compound  symmetry  case  theory  net spin on the atom (in its Voronoi cell) [electrons]
4H-silicon carbide  P6_3mc  S-on-C substitution paired with a vanadium-on-Si substitution, 4H polytype, charge +1, spin 1, on the quasi-cubic site of C and the quasi-cubic site of Si, about C3v symmetry, nucleus: C with 4 Si at 1.93 to 1.95 Å and 1 V at 2.48 Å, 2.48 Å from the atom with the most spin  r²SCAN on HSE06 geometries  0.020
monoclinic hafnium oxide  P2_1/c  (La_Hf–Nb_Hf) defect complex, charge +1, spin 1/2, about C1 symmetry, nucleus: Hf with 7 O at 2.03 to 2.28 Å, 2.21 Å from the atom with the most spin  r²SCAN on HSE06 geometries  0.004